DFT results

SiOH adsorbed on W(110) was studied in rev-vdW-DF2, where its shortest bond from adsorbate Si to surface W equals 2.46 Å, its O-H bond length within the adsorbate equals 0.97 Å and its O-Si bond length within the adsorbate equals 1.65 Å.